Calculated properties

Cs$_2$Hf$_7$O$_{15}$ (C2/m) was studied in DFT-HSE06, where its calculated minimum direct band gap equals 4.75 eV. Within r2SCAN+rVV10, ZnAuF7 (Imma) is found to have a net spin moment of 0.0 μB/atom.